Formula & Space group & System & Method & Remark & Result \\
\hline
TiB$_{2}$ & P6/mmm & neutral Ti-site vacancy, rich limits set by the pure elements or spontaneous vacancies, ignoring other compounds & optB86b-vdW on r2SCAN geometries & not checked against measurements; may not be converged with the cell's size & Ti-rich formation energy 5.27 eV; B-rich formation energy 1.98 eV \\
near-interface oxygen vacancy in a-Al$_{2}$O$_{3}$/a-InGaZn$_{4}$O$_{7}$ & - & 1.0 Å into the amorphous InGaZn4O7 from interface 1, at a site bonded to 1 Al + 2 Ga + 1 Zn, Fermi level at the VBM of amorphous InGaZn4O7, against O2 molecules & HSE06 hybrid DFT & one site in one model; not converged with the cell's size; a lower structure may be missing; not checked against measurements & defect formation energy in charge state +2 -0.83 eV \\